Computed values

compound & space group & case & theory & result \\
\hline
RbNbO(SO4)2 & Pnma & P on S's site & the study of a defect (r2SCAN, against HSE06's band edges) & peak position of the acceptor luminescence band 1.88 eV; ΔE$_f$ of the defect at midgap under optimal growth conditions for its formation 1.39 eV \\
Rb3K5Nb8N16 & P-1 & Zr on Nb's site & the study of a defect (r2SCAN, against HSE06's band edges, with one trapped carrier's self-interaction removed) & peak position of the acceptor luminescence band 2.53 eV \\